PbSiGe₁₀ (space group P1, triclinic) by RPBE -> excess enthalpy over a mechanical mixture of P21 PbGe₅ and P21 SiGe₅ 17.40 meV/atom